amorphous Si3N4 with surface densities of 4.3 NH2 and 4.3 NH per nm², reaction [C11H19O2]* + RuO4 → [C11H19O2]O2RuO2* at a full inhibitor layer of 2,2,6,6-tetramethyl-3,5-heptanedione (enol) (bound by Hthd + NH2* → C11H19O2* + NH3; 1.7 per nm²), cell footprint 1.16 nm², gas pressure set to 10 Pa
functional: transition-state theory on HSE06-D3(BJ)//r2SCAN+rVV10
remark: not checked against measurements; its edge-sharing tetrahedra may be unusually reactive; its electronic state is in doubt; one patch of a glass that a learned potential made; the slab has a lower form; with estimated vibrations
Arrhenius activation energy referenced to the adsorbed state at 250 °C: 0.88 eV
log10 of the forward rate constant from the adsorbed state (s⁻¹) at 250 °C: 2.6
log₁₀ of the forward reaction rate per surface site (s⁻¹) at 250 °C, back reaction ignored: -5.9

clean W(110), reaction Hf(NEtMe)4 → C12H31HfN4* + H* (by C-H scission; Hf(NEtMe)4 = tetrakis(ethylmethylamido)hafnium) at a full inhibitor layer of acetic acid (bound by AcOH → C2H3O2* + ½ H2; 7.4 per nm²), cell footprint 1.48 nm², gas pressure set to 10 Pa
functional: transition-state theory on optB88-vdW//r2SCAN+rVV10
remark: not checked against measurements; from a constrained structure, not a true saddle; the inhibitors move aside, over an unknown barrier; with estimated vibrations
Arrhenius activation energy referenced to the adsorbed state at 250 °C: 3.80 eV
log10 of the forward rate constant from the adsorbed state (s⁻¹) at 250 °C: -27.2
log10 of the reaction probability at 250 °C: -40.1

bare Cu(111), reaction AlMe3 → C3H8Al* + H* (by C-H scission; AlMe3 = trimethylaluminium), 0.88 nm² cell, gas at 10 Pa
functional: transition-state theory on optB88-vdW//r2SCAN+rVV10
remark: r2SCAN+rVV10 missed its lab check on sticking probabilities
Arrhenius activation energy referenced to the adsorbed state at 250 °C: 1.04 eV
log10 of the forward rate constant from the adsorbed state (s⁻¹) at 250 °C: 2.5
decadic logarithm of the reverse reaction rate constant, k in s⁻¹, at 250 °C: 6.1
log10 of the reaction probability at 250 °C: -7.9

clean Ru(0001), reaction Hf(NMe2)4 → C8H23HfN4* + H* (by C-H scission; Hf(NMe2)4 = tetrakis(dimethylamido)hafnium) at a full inhibitor layer of butanethiol (bound by BuSH → C4H9S* + ½ H2; 5.7 per nm²), cell footprint 1.57 nm², gas pressure set to 10 Pa
functional: transition-state theory on r2SCAN+rVV10
remark: not checked against measurements; a surface atom is drawn up, over an unknown barrier; from a constrained structure, not a true saddle; with estimated vibrations
Arrhenius activation energy referenced to the adsorbed state at 250 °C: 4.83 eV
log10 of the pre-exponential factor for the reaction from the adsorbed state in s⁻¹ at 250 °C: 8.6
log10 of the forward rate constant from the adsorbed state (s⁻¹) at 250 °C: -37.9
log10 of the reaction probability at 250 °C: -52.5

amorphous HfO2 surface with an OH density of 6.7 nm⁻², reaction O-H* + TiCl4 → O-TiCl3* + HCl, cell footprint 1.19 nm², gas pressure set to 10 Pa
functional: transition-state theory on HSE06-D3(BJ)//r2SCAN+rVV10
remark: r2SCAN+rVV10 missed its lab check on sticking probabilities; includes a surface proton's move; one patch of a glass that a learned potential made; the adsorbed molecule has a nearly broken bond
Arrhenius activation energy referenced to the adsorbed state at 250 °C: 0.76 eV
log10 of the forward rate constant from the adsorbed state (s⁻¹) at 250 °C: 5.5

amorphous SiO2 surface with an OH density of 4.1 nm⁻², reaction O-H* + HfCl4 → O-HfCl3* + HCl at a full inhibitor layer of pivalic acid (bound by tBuCOOH + OH* → C5H9O2* + H2O; 2.8 per nm²), less one molecule per cell,, cell footprint 1.45 nm², gas pressure set to 10 Pa
functional: transition-state theory on rev-vdW-DF2//r2SCAN+rVV10
remark: not checked against measurements; one patch of a glass that a learned potential made; the slab has a lower form; with estimated vibrations
Arrhenius activation energy referenced to the adsorbed state at 250 °C: 0.55 eV
log10 of the forward rate constant from the adsorbed state (s⁻¹) at 250 °C: 7.8
decadic logarithm of the reverse reaction rate constant, k in s⁻¹, at 250 °C: 10.2
Arrhenius activation energy for desorption of the gaseous product at 250 °C: 0.32 eV
log10 of the rate coefficient for desorption of the gaseous product in s⁻¹ at 250 °C: 12.5
log10 of the reaction probability at 250 °C: -0.5

amorphous Al2O3 surface with an OH density of 7.2 nm⁻², reaction O-H* + Ru(EtCp)2 → O-Ru(EtCp)* + EtCpH (Ru(EtCp)2 = bis(ethylcyclopentadienyl)ruthenium) at a full inhibitor layer of (dimethylamino)trimethylsilane (bound by SiMe3(NMe2) + H* → SiC3H9* + C2H7N; 2.7 per nm²), cell footprint 1.11 nm², gas pressure set to 10 Pa
functional: transition-state theory on rev-vdW-DF2//r2SCAN+rVV10
remark: not checked against measurements; a higher saddle may lie on the way; from a constrained structure, not a true saddle; one patch of a glass that a learned potential made; the slab has a lower form; with estimated vibrations
Arrhenius activation energy referenced to the adsorbed state at 250 °C: 3.61 eV
log10 of the forward rate constant from the adsorbed state (s⁻¹) at 250 °C: -22.9
log10 of the reaction probability at 250 °C: -35.4

bare Ge(100), with buckled dimers (p(2×2)), reaction AsH3 → AsH2* + H*, 1.28 nm² cell, gas at 10 Pa
functional: transition-state theory on HSE06-D3(BJ)//r2SCAN+rVV10
remark: r2SCAN+rVV10 missed its lab check on sticking probabilities; a lower path may exist
Arrhenius activation energy referenced to the adsorbed state at 250 °C: 0.41 eV
log10 of the forward rate constant from the adsorbed state (s⁻¹) at 250 °C: 8.3
decadic logarithm of the reverse reaction rate constant, k in s⁻¹, at 250 °C: 2.0
log₁₀ of the forward reaction rate per surface site (s⁻¹) at 250 °C, back reaction ignored: 4.4

clean Mo(110), reaction Hf(NMe2)4 → C8H23HfN4* + H* (by C-H scission; Hf(NMe2)4 = tetrakis(dimethylamido)hafnium) at a full inhibitor layer of trimethoxy(propyl)silane (bound by Si(nPr)(OMe)3 → SiC5H13O2* + CH2O* + ½ H2; 2.0 per nm²), less one molecule per cell,, cell footprint 1.54 nm², gas pressure set to 10 Pa
functional: transition-state theory on r2SCAN+rVV10
remark: not checked against measurements; with estimated vibrations
Arrhenius activation energy referenced to the adsorbed state at 250 °C: 0.30 eV
log10 of the pre-exponential factor for the reaction from the adsorbed state in s⁻¹ at 250 °C: 13.1
log10 of the forward rate constant from the adsorbed state (s⁻¹) at 250 °C: 10.2
decadic logarithm of the reverse reaction rate constant, k in s⁻¹, at 250 °C: 2.1
log10 of the reaction probability at 250 °C: -2.9

hydroxylated m-ZrO2(-111) slab carrying 4.5 bridging OH per nm², reaction O-H* + Hf(MeCp)2Me(OMe) → O-Hf(MeCp)2Me* + MeOH (Hf(MeCp)2Me(OMe) = methoxo(methyl)bis(methylcyclopentadienyl)hafnium), cell footprint 1.33 nm², gas pressure set to 10 Pa
functional: transition-state theory on optB88-vdW//r2SCAN+rVV10
remark: r2SCAN+rVV10 missed its lab check on sticking probabilities; a lower path may exist; includes a rearrangement of the surface
Arrhenius activation energy referenced to the adsorbed state at 250 °C: 0.52 eV
log10 of the forward rate constant from the adsorbed state (s⁻¹) at 250 °C: 8.6

bare (100) face of TiN, reaction [C2H3O2]* + Zr(NMe2)4 → NMe2* + [C2H3O2]Zr(NMe2)3* (Zr(NMe2)4 = tetrakis(dimethylamido)zirconium) at a full inhibitor layer of acetic acid (bound by AcOH → C2H3O2* + ½ H2; 5.6 per nm²), less one molecule per cell,, cell footprint 1.78 nm², gas pressure set to 10 Pa
functional: transition-state theory on r2SCAN+rVV10
remark: not checked against measurements; from a constrained structure, not a true saddle; its electronic state is in doubt; the top may be a constrained point on the way into the layer; with estimated vibrations
Arrhenius activation energy referenced to the adsorbed state at 250 °C: 0.51 eV
log10 of the pre-exponential factor for the reaction from the adsorbed state in s⁻¹ at 250 °C: 7.4
log10 of the forward rate constant from the adsorbed state (s⁻¹) at 250 °C: 2.5
log₁₀ of the forward reaction rate per surface site (s⁻¹) at 250 °C, back reaction ignored: -1.6

Cu2O(100) with bridging OH at an areal density of 5.6/nm², standing in for copper's native oxide, reaction Ru(EtCp)2 → C14H17Ru* + H* (by C-H scission, and then H2O leaves to the gas; Ru(EtCp)2 = bis(ethylcyclopentadienyl)ruthenium) at a full inhibitor layer of aniline (bound by aniline + OH* → C6H6N* + H2O; 4.2 per nm²), less one molecule per cell,, cell footprint 1.43 nm², gas pressure set to 10 Pa
functional: transition-state theory on rev-vdW-DF2//r2SCAN+rVV10
remark: not checked against measurements; an unconfirmed saddle; with estimated vibrations
Arrhenius activation energy referenced to the adsorbed state at 250 °C: 1.40 eV
log10 of the forward rate constant from the adsorbed state (s⁻¹) at 250 °C: -1.1
decadic logarithm of the reverse reaction rate constant, k in s⁻¹, at 250 °C: 10.4
log10 of the reaction probability at 250 °C: -16.0